{"formula": "CGe3Si2", "sg": "Cm", "case": "at 3 GPa", "xc": "PBEsol", "calculated band gap [eV]": 0.00}